Computed values

With r²SCAN+rVV10, we obtain for Gd-substituted Al₀.₇₅Sc₀.₂₅N in the zinc blende structure, with a Gd cation site fraction of 4.17% (stress-free, Al₃₄Sc₁₂Gd₂N₄₈ SQS supercell, one configuration) (remark: not checked against measurements) an energy relative to the wurtzite phase of 113.3 meV per formula unit.